Calculated properties

WN [F$\bar{4}$3m] / rSCAN / density of states within about 0.2 eV of the Fermi level 0.872 states/eV per atom / mean Fermi velocity 5.023 10⁵ m/s / energy relative to the wurtzite structure 295.5 meV/atom
fcc Tl / LDA+SOC / density of states within about 0.2 eV of the Fermi level 0.556 states/eV per atom / mean Fermi velocity 10.76 10⁵ m/s
SnSeTe, sheet, on the lattice of WSeTe / PBEsol / density of states within about 0.2 eV of the Fermi level 0.358 states/eV per atom
Ru$_4$HfTiSi$_4$ [P4/mmm] / r2SCAN / density of states within about 0.2 eV of the Fermi level 0.401 states/eV per atom
NbN [Fm$\bar{3}$m] / r2SCAN / density of states within about 0.2 eV of the Fermi level 0.445 states/eV per atom / mean Fermi velocity 8.776 10⁵ m/s
Rh2NiCu [Cm], +0.75% uniaxial strain along [100] / optB88-vdW / density of states within about 0.2 eV of the Fermi level 1.429 states/eV per atom / mean Fermi velocity 2.123 10⁵ m/s
LiTlSnSb2 [P-4m2] / SCAN / density of states within about 0.2 eV of the Fermi level 0.301 states/eV per atom
Zr$_2$TiNiSi$_4$ [Pm], -4.5% (100) biaxial strain, out-of-plane dimension fixed / PBE / density of states within about 0.2 eV of the Fermi level 0.471 states/eV per atom / energy relative to the unstrained cell 71.17 meV/atom / mean in-plane stress, positive in tension -18.03 GPa
WIr [P4/mmm] / LDA / density of states within about 0.2 eV of the Fermi level 0.451 states/eV per atom / mean Fermi velocity 7.745 10⁵ m/s
D023 TiAl$_3$ [I4/mmm] / PBE / density of states within about 0.2 eV of the Fermi level 0.351 states/eV per atom / shear modulus (Hill average) 84.73 GPa / Young's modulus (Hill average) 200.7 GPa / elastic constant C11 210.5 GPa / elastic constant C12 67.19 GPa / elastic constant C13 47.32 GPa [lab value: TiAl3 (D0_22, I4/mmm): Young's modulus 215.7 GPa; TiAl3 (tI8, I4/mmm): shear modulus 93 GPa (polycrystal, average of single-crystal constants)]
Sc2V2CoCu [P4/mmm] / PBEsol / density of states within about 0.2 eV of the Fermi level 0.806 states/eV per atom / spin polarisation near the Fermi level 1.07 % / largest spin moment on one atom 0.676 μB
BaZrAu4Al4 [P4mm], at 2 GPa / PBE / density of states within about 0.2 eV of the Fermi level 0.508 states/eV per atom
PdReTe4 [P-3m1] / r2SCAN / density of states within about 0.2 eV of the Fermi level 0.843 states/eV per atom
V$_2$ZnAl [P4/mmm] / PBEsol / density of states within about 0.2 eV of the Fermi level 0.727 states/eV per atom / mean Fermi velocity 2.815 10⁵ m/s
LiCaMg2 [P4/mmm], +3.6% biaxial strain in the (001) plane, other dimensions held / PBEsol / density of states within about 0.2 eV of the Fermi level 0.581 states/eV per atom / mean in-plane stress, positive in tension 1.814 GPa
PtCu$_4$Al$_2$ [R3m], -1.6% [0001] uniaxial strain / PBEsol / density of states within about 0.2 eV of the Fermi level 0.329 states/eV per atom / energy relative to the unstrained cell 1.975 meV/atom / uniaxial stress, positive in tension -3.048 GPa